Simulation summary

crystal	symmetry	case	theory	remark	result
ordered Sn0.5Ge0.125Si0.375	No. 38	neutral germanium antisite on the silicon site (next to 2 Si and 2 Sn), supercell of 32 atoms	vdW-DF-cx	-	computed electronic gap between occupied and empty levels 0.052 eV
GaIn7P7Sb	No. 8	neutral interstitial phosphorus, supercell of 32 atoms	DFT (LDA)	-	computed electronic gap between occupied and empty levels 0.000 eV
ordered W0.5Mo0.5S2	-	neutral sulfur antisite on the tungsten site in a sheet, supercell of 24 atoms	HSEsol	-	computed electronic gap between occupied and empty levels 0.666 eV
ordered GeS0.5Te0.5	No. 160	neutral interstitial germanium, supercell of 28 atoms	DFT-PBEsol	-	computed electronic gap between occupied and empty levels 0.000 eV
PdTiSi	No. 62	bismuth-on-titanium substitution, sublattice concentration 1/8	DFT-HSE06	-	computed electronic gap between occupied and empty levels 0.000 eV
GaIn2BAs4	No. 6	nitrogen-on-arsenic substitution (site 7 of 8), sublattice concentration 1/16	r2SCANh	-	computed electronic gap between occupied and empty levels 0.187 eV
AlIn5As4Sb2	No. 1	neutral copper in an interstitial position, supercell of 24 atoms	PBEsol+D3(BJ)	-	computed electronic gap between occupied and empty levels 0.000 eV
Mo2SSe2Te	No. 160	neutral molybdenum antisite on the tellurium site, supercell of 24 atoms	HISS	doubtful	computed electronic gap between occupied and empty levels 0.000 eV; total spin magnetic moment of the cell 2 μ_B; largest local magnetic moment (spin contribution) 2.330 μ_B